Simulation summary

Formula & Space group & System & Theory & Remark & Result \\
\hline
ordered YZrGe$_{0.5}$Si$_{0.5}$ & P4mm & - & r2SCAN & - & cell volume per atom 23 Å³ per atom \\
ordered Mg$_{0.25}$Cd$_{0.75}$S & Pmm2 & - & PBEsol & - & min. optical phonon freq. at Γ (imag. as negative) 46.46 cm^-1; ε$_∞$ (isotropic average) 5.642; long-wavelength refractive index n$_∞$ averaged over polarisation directions 2.375 \\
H2InBr5 & P1 & on the lattice of H2GaBr5 & r²SCAN+D3(BJ) & - & min. optical phonon freq. at Γ (imag. as negative) 33.01 cm^-1 \\
ordered AlAs$_{0.5}$Sb$_{0.5}$ & P$\bar{4}$m2 & - & WC & - & direction-averaged hole mass m$_h$ (harmonic mean) 0.190 m_0 \\
ordered Ba$_2$PCl$_{0.5}$Br$_{0.5}$ & P2/m & - & GAM & - & bulk modulus 27 GPa \\
kesterite Ag$_2$ZnSnTe$_4$ & - & +2.25% biaxial strain in the (001) plane, other dimensions held & SOGGA & - & min. optical phonon freq. at Γ (imag. as negative) 32.96 cm^-1 \\
Ti & P6/mmm & +0.75% uniaxial strain along [0001] & LDA & - & min. optical phonon freq. at Γ (imag. as negative) 128.1 cm^-1 \\
BaGa$_3$Al$_4$ & P4/mmm & - & HSE12 & - & theoretical band gap 0.0 eV \\
Ti$_2$PtLiIn$_2$ & P$\bar{6}$m2 & - & LDA & - & cell volume per atom 17 Å³ per atom \\
MgLiCuSnSe$_4$ & I$\bar{4}$ & - & MS1 & - & ΔE$_f$ -0.8 eV atom⁻¹ \\
Au$_2$CaSnS$_3$Te & Cm & - & WC & - & theoretical smallest direct gap 0.694 eV \\
HfSeS & P2/m & - & HSE06+D3(BJ) & doubtful: it includes the strain energy of another functional's geometry & mixing energy relative to HfS$_2$ and HfSe$_2$ in the P$\bar{3}$m1 structure 4.365 meV/atom \\